r²SCAN predicts that ordered Hf$_{0.5}$Ti$_{1.5}$CoAu (space group Cm, No. 8) (P = 5 GPa) has an electronic density of states near the Fermi level (within about 0.4 eV) of 0.750 states/eV per atom.
GGA-PBEsol predicts that Ta$_{7}$Au$_{6}$ (space group R$\bar{3}$m, No. 166) has a volume of 17 Å^3/atom.
GW (G₀W₀@HSE06) gives ZnNi$_{2}$Br$_{6}$ (space group P$\bar{3}$1m, No. 162) a computed VBM–CBM gap of 5.2 eV.
GGA-PBEsol predicts that Ni$_{8}$B$_{3}$C (space group P422, No. 89) (+2.4% (110) biaxial strain, out-of-plane dimension fixed) has an electronic density of states near the Fermi level (within about 0.4 eV) of 0.658 states/eV per atom, an E$_{strain}$ of 17.67 meV/atom and a direction-averaged in-plane stress σ$_{ip}$ (positive for tension) of 13.10 GPa.
MACE-MPA-0 (machine-learned potential) predicts that ZrCoNi$_{6}$ (space group P4/mmm, No. 123) has a volume of 12 Å^3/atom.
PET-OMAD-S (machine-learned potential) predicts that Y3Rh2AuIn3 (space group P-62m) has a formation energy from the elements of -0.8 eV/atom.
r2SCAN+D3(BJ) gives Hg$_{3}$GeO$_{4}$ (space group P1, No. 1) ((100) plane strained biaxially by -0.75%) a volume of 17 Å^3/atom.
MACE-MPA-0 (machine-learned potential) predicts that Hf$_{2}$TiNi$_{4}$Ge$_{4}$ (space group Immm, No. 71) has a lowest zone-center optical phonon frequency (negative if imaginary) of 72.53 cm-1.
r²SCAN gives Fe$_{2}$P$_{2}$O$_{7}$ (space group C2/m, No. 12) ([010] axis strained by +1%, remaining dimensions unchanged) a net magnetization of 0.7 μB/atom.
GGA-PBEsol gives BaGa$_{2}$SnO$_{6}$ (space group P4/mmm, No. 123) an electronic density of states near the Fermi level (within about 0.2 eV) of 0.393 states/eV per atom.
GGA-PBEsol predicts that CsPdO$_{6}$Cl (space group P312, No. 149) (remark: doubtful) has a harmonic mean of the directional hole effective masses of 4.801 m0.
r²SCAN gives CePtSi (space group I4$_{1}$md, No. 109) (P = 1.5 GPa) an electronic density of states near the Fermi level (within about 0.2 eV) of 1.512 states/eV per atom.
r2SCAN-L gives ordered Hf$_{0.75}$Ti$_{0.25}$TaSi (space group Amm2, No. 38) ((001) plane strained biaxially by -1%) a computed VBM–CBM gap of 0.0 eV.
HSE predicts that MgLa$_{2}$ZrO$_{6}$ (space group R$\bar{3}$, No. 148) ((0001) plane strained biaxially by +0.5%) has an a-axis length of 5.767 Å, a cell parameter along the c axis of 13.73 Å, a volumetric mass density of 6.163 g cm⁻³, a nearest-neighbor distance averaged over all atoms of 2.139 Å, a shortest O–neighbor distance in the first coordination shell of 2.083 Å and a largest O–ligand distance in the first coordination shell of 2.090 Å.
MACE-MPA-0 (machine-learned potential) gives CdSc$_{4}$Ir$_{2}$ (space group R$\bar{3}$m, No. 166) a Hill shear modulus of 30.17 GPa, a VRH Young's modulus of 82.28 GPa, an elastic stiffness constant C$_{11}$ of 142.5 GPa, an elastic stiffness constant C$_{12}$ of 93.01 GPa, an elastic stiffness constant C$_{13}$ of 76.18 GPa and an elastic stiffness constant C$_{33}$ of 132.7 GPa.
r2SCAN+rVV10 gives Nd$_{2}$FeCrO$_{6}$ (space group P4/mmm, No. 123) a net magnetization of 1.4 μB/atom.
PBEsol+DMFT predicts that beta-Nb$_{2}$C (space group P$\bar{3}$1m, No. 162) has a largest long-lived d-shell local moment in the paramagnetic state of 0.070 μB, a largest unscreened (instantaneous) d-shell local moment of 1.691 μB and a quasiparticle mass enhancement of 1.087.
PET-OMat-S (machine-learned potential) predicts that Zr$_{2}$CoGe$_{2}$ (space group C2/m, No. 12) (P = 15 GPa) has a volume of 16 Å^3/atom.
GGA-PBEsol predicts that Ca$_{3}$NiN$_{3}$ (space group Cmcm, No. 63) has an electronic density of states near the Fermi level (within about 0.4 eV) of 0.620 states/eV per atom, a DOS spin polarization near E$_{F}$ of -18.12 % and a maximum atom-resolved spin moment of 0.439 μB.
AM05 gives CaAgTeF (space group P4/nmm) (+1% uniaxial strain along [001]) (remark: doubtful) a harmonic mean of the directional hole effective masses of 0.412 m0.
GGA-PBEsol predicts that VNiGa (space group P6$_{3}$/mmc, No. 194) has a lowest zone-center optical phonon frequency (negative if imaginary) of 83.99 cm-1.
r²SCAN gives Mn3HgS4 (space group Pmm2) (remark: not the ground state) a net magnetization of 1.9 μB/atom.
SCAN+rVV10 predicts that RbFeCl3 (space group Pm-3m, no. 221) (uniaxial strain ∥ [001]: -0.75%) (remark: doubtful: the average over energy may be far from the value at the Fermi level itself, and can even change the other way) has an electronic density of states near the Fermi level (within about 0.4 eV) of 0.561 states/eV per atom.
N12 gives In$_{8}$Al$_{2}$As$_{8}$BiSb (space group Pm, No. 6) (remark: doubtful: it includes the strain energy of another functional's geometry) a formation energy from the elements of -0.1 eV/atom.